La4HfZr3O14 (R-3m) by revPBE (remark: doubtful) => hole mass (harmonic mean over directions) 0.805 m_e
IGZO (R3m), (11-20) surface plane, 8.3 Å thick film by DFT-PBE => ionization potential 6.1 eV
HfSnSe2S2 (P1) by DFT-PBE => volume 23 Å³ per atom
Si3C2 (R-3m) by DFT-PBE => density of states within about 0.4 eV of the Fermi level 0.151 states/eV per atom
NbMo5 (P2/m), (1 0 0) surface plane, 8.3 Å thick film by PET-MAD-S 1.6 (machine-learned potential) => surface energy 3.3 J/m²
Si2CGe (Pmc21), neutral missing silicon atom (site 2 of 2), simulation box of 32 atoms by DFT-PBE => largest shift of a host atom 1.070 Å
PdAu2Ag2Sb (P-4m2), Cd substituting for Ag (next to 4 Au and 4 Pd), 12.5% Cd by DFT (LDA) => lattice constant a 4.098 Å, lattice constant c 7.159 Å, mean distance from the doped site to its 8 nearest neighbours 2.802 Å, change in volume per atom 0.501 %
InSb3Te6, phosphorus-on-tellurium substitution (site 5 of 6) in a sheet, 16.7% P doping by DFT-PBE (remark: doubtful) => work function 5.0 eV
MgZnO2 (R-3m) by AM05 => calculated widest gap near the Fermi level 2.654 eV, calculated gap between filled and empty levels 2.654 eV [measured: Mg0.5Zn0.5O (alloy): band gap = 4.5 eV (film)]
ordered Mg0.75Zn0.25O (C2/m), (0 1 0) surface plane, 7.5 Å thick film by rigid-ion Morse (force field) => surface energy 2.0 J/m²
In3P2As (I-4m2), neutral missing indium atom (next to 4 P), 30-atom simulation cell, with respect to the elemental phases by DFT-PBE => defect formation energy 4.1 eV
ilmenite sodium antimonate by HSE06+D3(BJ) => calculated band gap 4.6 eV [measured: band gap = 3.6 eV (ilmenite)]